formula, system, method, remark, "log10 of the reactive sticking probability at 300 °C, assuming no blocking by the layer"
the reaction N2H4* → 2 NH2* on Mo(110) precovered with 4.5 N(CH3)2 per nm², 1.12 nm² cell, harmonic transition-state theory on r2SCAN+rVV10//rev-vdW-DF2, "the same calculation in rev-vdW-DF2 missed its lab check on clean surfaces' barriers; the barrier may be too high, as the path starts above the reactants' lowest state; the layer rearranges into a higher form than its reference, and a lower one may exist; any barrier to entering the layer is left out", -5.0
the reaction MoH2Cp2* → MoH2(cyclo[CCHCHCHCH])(Cp)* + H* on Si-terminated tetragonal MoSi2(112) precovered with 7.3 H per nm², 1.65 nm² cell, harmonic transition-state theory on rev-vdW-DF2, "this method missed its lab check on clean surfaces' barriers; may be too fast, as any rise to the separated fragments isn't counted", -2.3